Computed values

DFT (PBE) predicts that SbGa3N2AsP (Cm) has a D_calc of 5.314 g/cm^3, a mean nearest-neighbour distance of 2.135 Å, a unit cell dimension a of 11.53 Å, a unit-cell edge length b of 3.897 Å, a cell length c of 6.583 Å and a lattice angle β of the conventional cell of 100.8 deg.
PBE+D3(BJ) gives 2H-WSSe a D_calc of 8.814 g/cm^3, a mean nearest-neighbour distance of 2.451 Å, a unit cell dimension a of 3.214 Å, a cell length c of 12.42 Å and a mean distance between the tungsten site and the 6 closest atoms of 2.471 Å.
DFT (PBE) predicts that ordered PbZr0.5Hf0.5O3 (P4/mmm) has a D_calc of 8.914 g/cm^3, a mean nearest-neighbour distance of 2.259 Å, a unit cell dimension a of 4.173 Å, a cell length c of 8.346 Å and a mean distance between the hafnium site and the 6 closest atoms of 2.086 Å.
DFT (PBEsol) gives Ga3AlAs4 (P-4m2) (remark: doubtful) a D_calc of 4.885 g/cm^3.
r2SCAN meta-GGA predicts that WO (Pm-3m) has a D_calc of 14.27 g/cm^3, a mean nearest-neighbour distance of 2.058 Å, a unit cell dimension a of 4.116 Å and a mean distance between the tungsten site and the 4 closest atoms of 2.058 Å.
DFT (PBEsol) predicts that Ca3BiPO8 (R3m) has a D_calc of 4.589 g/cm^3, a mean nearest-neighbour distance of 1.873 Å, a unit cell dimension a of 5.718 Å, a cell length c of 18.72 Å and a mean distance between the bismuth site and the 4 closest atoms of 1.948 Å.
r2SCAN meta-GGA gives ordered Sn0.5Ge0.5Te (Fd-3m) a D_calc of 6.300 g/cm^3, a mean nearest-neighbour distance of 3.053 Å and a unit cell dimension a of 12.35 Å.
r2SCAN meta-GGA gives ZnVAsO6 (Cm) a D_calc of 4.449 g/cm^3, a mean nearest-neighbour distance of 1.732 Å, a unit cell dimension a of 9.361 Å, a unit-cell edge length b of 3.617 Å, a cell length c of 6.504 Å and a lattice angle β of the conventional cell of 103.2 deg.
DFT (PBEsol) predicts that PtNi (P-3m1) has a D_calc of 16.09 g/cm^3, a mean nearest-neighbour distance of 2.510 Å, a unit cell dimension a of 2.669 Å, a cell length c of 8.488 Å and a mean distance between the platinum site and the 12 closest atoms of 2.705 Å.
DFT (PBE) gives WS3 (tungsten trisulfide) (P-42_1m) a D_calc of 3.018 g/cm^3, a mean nearest-neighbour distance of 2.177 Å, a unit cell dimension a of 12.71 Å, a cell length c of 3.814 Å and a shortest interatomic distance involving W of 2.129 Å.
r2SCAN meta-GGA predicts that ordered Si0.375Ge0.625 (Pm) has a D_calc of 4.281 g/cm^3, a mean nearest-neighbour distance of 2.400 Å, a unit cell dimension a of 6.830 Å, a unit-cell edge length b of 3.945 Å, a cell length c of 6.832 Å and a lattice angle β of the conventional cell of 109.5 deg.
DFT (PBE) predicts that LuScO3 (lutetium scandate) (P3m1) has a D_calc of 7.260 g/cm^3, a mean nearest-neighbour distance of 2.166 Å, a unit cell dimension a of 3.502 Å, a cell length c of 5.771 Å and a mean distance between the lutetium site and the 7 closest atoms of 2.319 Å.